Simulation summary

compound & case & theory & remark & result \\
\hline
gas-phase dissociative ionization e⁻ + Ir(MeCp)(C2H4) → Ir(C2H4)⁺ + MeCp + 2 e⁻ & - & ωB97M-V//ωB97X-D3(BJ) & not checked against measurements & 0 K thermochemical limit for the reaction 11.34 eV \\
amorphous HfO$_2$ film surface with an areal OH density of 6.7/nm² & (cyclopentadienyl)tris(dimethylamido)hafnium adsorbed on a full inhibitor layer of 1,3-dimethylimidazol-2-ylidene (bound by IMe + H* → C5H9N2*; 0.8 per nm²), surface cell area 1.19 nm² & rev-vdW-DF2//r²SCAN+rVV10 & not checked against measurements; it binds more strongly between the inhibitors; one patch of a glass that a learned potential made & energy change on adsorption of the intact molecule (negative if bound) -1.04 eV \\
4H-SiC & C$_{i}$–C$_{i}$ complex, 4H polytype, charge +2, Cs symmetry, local vibrational mode: the 2nd highest of 4 & HSE06 at r²SCAN's lattice & - & harmonic frequency 1413 cm^-1 \\
Hf adatom defect on a suspended 1T-HfSe$_2$ monolayer & - & r²SCAN+rVV10 + SOC & depends on the cell's size; such values missed their lab check & (-/2-) double acceptor level above the valence band 1.06 eV; (-/2-) double acceptor level below the conduction band -0.28 eV; defect level ε(-1/-2) with respect to the vacuum level -4.65 eV \\
S substituting for Ni at the Σ5 (310)[001] symmetric tilt grain boundary in NiAl with the CsCl structure & Γ = 1/0.78 atoms/nm² & DFT (r2SCAN) & not checked against measurements; the host has moments that may be an artifact & free-surface minus interface segregation energy per solute atom (Rice-Wang, negative = embrittling), with the most stable site on either fracture surface -2.68 eV; W$_{sep}$(segregated) − W$_{sep}$(clean), solute at the lowest-energy site on either fracture surface -0.55 J/m2; free surface segregation energy E$_{seg}$ (bulk NiAl substitutional reference, solute in its lowest-energy site on either fracture surface, exothermic negative) -4.67 eV \\
reaction SiI* → I* + Si* on Si-terminated NbSi$_2$(10$\bar{1}$2) & - & harmonic transition-state theory on optB88-vdW//rev-vdW-DF2 & the same calculation in rev-vdW-DF2 missed its lab check on barriers; a pose with a barely broken bond is lower; the saddle is mainly another motion than the bond's breaking & log10 of the forward rate constant in s⁻¹ at 200 °C 7.6; log10 of the forward rate constant in s⁻¹ at 300 °C 8.5; log10 of the forward rate constant in s⁻¹ at 400 °C 9.0 \\
the reaction CH3OH* → CH3* + OH* on Rh(111) precovered with 9.9 CO per nm² & 1.01 nm² cell & rev-vdW-DF2 & this method missed its lab check on clean surfaces' barriers; the barrier may be too high, as the path starts above the reactants' lowest state & E$_{TS}$ − E$_{IS}$, with the adsorbed reactant as initial state 2.12 eV; reverse barrier referenced to the products adsorbed separately 1.46 eV; E$_{TS}$ relative to the gas-phase reactant 1.39 eV; coverage-induced shift of the transition-state energy from its clean-surface value, both relative to the gas phase 0.21 eV \\
H_i near the a-Al$_2$O$_3$/a-InGa$_3$Zn$_2$O$_8$ interface & distance to interface 2 = 4.1 Å, in a-Al$_2$O$_3$, CN(O) = 1 at q = +1, CN(Al) = 2 at q = -1 & hybrid DFT (HSE06) & one site in one model & spin-only total magnetic moment of the supercell, charge state +1 0.00 μB; nearest-neighbor distance of the H atom, to O, charge state +1 0.967 angstrom; IAO-based partial atomic charge on H at total charge +1 0.43 e \\
bare, unpassivated ($\bar{1}$11) surface of the monoclinic polymorph of ZrO$_2$ & surface O atom (bonded to H and 2 Zr; donating an H bond to O; 0.1 Å above the adsorbate-free surface's top heavy atom) beside reacted H2O (split into OH (on Zr) and H (on O)), surface coverage 0.75 nm⁻² & PBEsol ΔSCF on r²SCAN+rVV10 geometries & its lab check passed, but had no case like this; other products may be lower & E$_B$(O 1s) (adsorbate-free surface E$_{vac}$ = 0, calibrated to one experimental line) 536.17 eV; ΔE$_B$(O 1s) relative to the substrate line 0.83 eV \\
amorphous In-Ga-Zn oxide (In:Ga:Zn = 3:1:2) & O atom (bonded to 3 In; 3.72 Å from the defect) at interstitial H (charge -1; as H on metal; nearest metals Ga at 1.8 Å, In at 1.8 Å, Zn at 2.9 Å, In at 3.0 Å and In at 3.3 Å) & LAK on r²SCAN geometries & such values missed their lab check; a learned potential made the glass; usually not the lowest form at this charge; the sign means little, as η is near 1 & electric quadrupole coupling constant C_Q of the O-17 nucleus 2.89 MHz \\
amorphous In-Zn-O with In:Zn = 1:1 & In atom (bonded to 6 O; 2.43 Å from the defect) at interstitial H (charge -1; as a hydroxyl; nearest metals Zn at 2.0 Å, In at 2.4 Å, In at 2.7 Å, In at 2.7 Å and In at 3.0 Å) & DFT (r2SCAN) & such values missed their lab check, which had only other elements; a learned potential made the glass; metals trap two of the electrons, and in HSE06 such forms are almost never as stable as charge +1 & quadrupole coupling constant C_Q of ¹¹⁵In -71 MHz; asymmetry parameter of the nuclear quadrupole interaction 0.88 \\
W(110) (clean surface) & ordered monolayer of the alcohol C18H38O (R-OH → RO* + ½ H2, R = octadecyl) & r²SCAN+rVV10 on rev-vdW-DF2 geometries & this kind of calculation missed its lab check & SAM packing density with the lowest energy per adsorbate (3.54 vs 4.04 vs 4.72) 3.54 molecules/nm² \\
loss of the last ligand from Al(N(CH$_3$)$_2$)* to form Al* and N(CH$_3$)$_2$* on Mo(110) & - & harmonic transition-state theory on RPBE//rev-vdW-DF2 & - & log10 of the forward rate constant in s⁻¹ at 200 °C 7.3; log10 of the forward rate constant in s⁻¹ at 300 °C 8.3; log10 of the forward rate constant in s⁻¹ at 400 °C 9.0; log10 of the reverse rate constant in s⁻¹ at 300 °C, per site at unit coverages 7.9 \\
bare Co(0001) surface with adsorbed ethanethiol & coverage 1.19 per nm², reacted: split into C2H5S (on Co) and H (on Co), 1 S-H bond opened & vdW-DF2 & the same calculation in r2SCAN+rVV10 missed its lab check; other products may be lower & E$_{ads}$ for reactive adsorption from the gas phase (negative if exothermic) -1.37 eV \\
HBr on Ge(100)-(2×1) with each dimer atom capped by a single Cl & molecular adsorbate, areal density 0.78 nm⁻² & ωB97M-V//r²SCAN+rVV10 & not checked against measurements & adsorption energy E$_{ads}$ (negative = exothermic) -0.17 eV \\
elementary step CHC* + O* → C2* + OH* on Pt(111) & - & harmonic transition-state theory on r²SCAN+rVV10//rev-vdW-DF2 & the same calculation in rev-vdW-DF2 missed its lab check on barriers & log10 k$_{fwd}$ (s⁻¹ per site, unit coverages) at 200 °C -3.1; log10 k$_{fwd}$ (s⁻¹ per site, unit coverages) at 300 °C -0.2; log10 k$_{fwd}$ (s⁻¹ per site, unit coverages) at 400 °C 1.8; log10 of the reverse rate constant in s⁻¹ at 300 °C, per site at unit coverages 7.2 \\